Simulation summary

r²SCAN predicts that an O atom (bonded to 3 In and 1 Ga; 3.88 Å from the defect) at interstitial H (charge +1; as a hydroxyl; nearest metals Ga at 2.5 Å, Ga at 2.6 Å, In at 2.6 Å, In at 2.7 Å and In at 2.7 Å) in melt-quenched amorphous InGaZnO4 (quench rate 3 K/ps) (remark: not checked against measurements; a learned potential made the glass; without the cell's charged background, about 0.2 eV higher per unit of positive charge; with the core hole its sign may differ) has an initial-state O 1s core-level binding energy shift relative to the O average in the defect-free film of 0.28 eV and an O 1s binding energy shift without final-state effects, relative to the same atom in the absence of the defect of 0.07 eV.